With r²SCAN+U, we obtain for CrMoO3 (R-3) a formation energy from the elements of -2.15 eV atom⁻¹. Calculations on ULi$_3$O$_4$ (I4/mmm, tetragonal) with r²SCAN+U yield a formation energy from the elements of -2.82 eV atom⁻¹. With r²SCAN, we obtain for TiRhMnSe$_4$ (Cm, monoclinic) a formation energy from the elements of -0.91 eV atom⁻¹. With r²SCAN, we obtain for Sn$_2$TiO$_6$ (P4$_2$/mnm, tetragonal) a formation energy from the elements of -2.32 eV atom⁻¹. With r²SCAN+rVV10, we obtain for Mn$_2$Ba$_3$S$_6$ (I4/mmm, tetragonal) a formation energy from the elements of -1.77 eV atom⁻¹. Calculations on Ba$_2$Ta$_6$O$_{21}$Se$_2$ (C2/m, monoclinic) with r²SCAN yield a formation energy from the elements of -2.79 eV atom⁻¹. Calculations on Al$_2$GaAs$_3$ (Cc, monoclinic) with r²SCAN yield a formation energy from the elements of -0.56 eV atom⁻¹. With r²SCAN, we obtain for La2Pt2O5 (P42/m) a formation energy from the elements of -2.38 eV atom⁻¹. Calculations on Ni$_2$GdP$_2$ (I4/mmm, tetragonal) with r²SCAN yield a formation energy from the elements of -1.07 eV atom⁻¹. Calculations on Zr$_3$HfC$_4$ (Pm-3m, cubic) with r²SCAN yield a formation energy from the elements of -1.02 eV atom⁻¹. Calculations on Yb (Fm-3m) with r²SCAN yield a formation energy from the elements of 0.00 eV atom⁻¹. Calculations on zinc tellurite (ZnTeO$_3$) (Pbca, orthorhombic) with r²SCAN yield a formation energy from the elements of -1.33 eV atom⁻¹. In the lab, it shows a formation enthalpy of -717.4 kJ/mol (crystalline). With r²SCAN, we obtain for strontium zinc oxysulfide (SrZnOS) (P6$_3$mc, hexagonal) a formation energy from the elements of -2.05 eV atom⁻¹. Calculations on Hf$_3$C$_2$N (Immm, orthorhombic) with r²SCAN yield a formation energy from the elements of -1.43 eV atom⁻¹. With r²SCAN, we obtain for LiLaO2 (P21/c) a formation energy from the elements of -3.04 eV atom⁻¹. Calculations on dimanganese arsenide (Mn$_2$As) (P4/nmm, tetragonal) with r²SCAN yield a formation energy from the elements of -0.36 eV atom⁻¹. Calculations on MgBi$_2$F$_{12}$ (P-1, triclinic) with r²SCAN+rVV10 yield a formation energy from the elements of -2.40 eV atom⁻¹. With r²SCAN, we obtain for AlInMgS$_4$ (I-4, tetragonal) a formation energy from the elements of -1.21 eV atom⁻¹. With r²SCAN, we obtain for trigonal diyttrium dioxide sulfide a formation energy from the elements of -3.52 eV atom⁻¹. Calculations on MnThSe3 (Cmcm) with r²SCAN yield a formation energy from the elements of -1.59 eV atom⁻¹. Calculations on MgSnN2 (Pna21) with r²SCAN yield a formation energy from the elements of -0.50 eV atom⁻¹. Calculations on TlSe-type thallium indium selenide with r²SCAN+rVV10 yield a formation energy from the elements of -0.67 eV atom⁻¹. With r²SCAN, we obtain for PtP$_2$O$_6$ (Pmna, orthorhombic) a formation energy from the elements of -1.82 eV atom⁻¹. Calculations on Zn$_2$Ba$_2$As$_2$O (C2/m, monoclinic) with r²SCAN yield a formation energy from the elements of -1.41 eV atom⁻¹.